- amorphous InGaZnO4 (cooled at 270 K/ps), O atom (bonded to 1 In and 2 Ga; 3.69 Å from the defect) at an O vacancy holding one H (charge -1; as H on metal; the missing O was bonded to 1 In, 1 Ga and 2 Zn; nearest metals Ga at 1.9 Å, Zn at 2.4 Å, Zn at 2.5 Å, In at 2.9 Å and Ga at 3.4 Å): DFT (r2SCAN) (remark: such values missed their lab check; a learned potential made the glass; it may ionize in a larger cell; metals trap two of the electrons, and in HSE06 such forms are almost never as stable as charge +1) electric quadrupole coupling constant C_Q of the O-17 nucleus 5.35 MHz, asymmetry parameter of the nuclear quadrupole interaction 0.48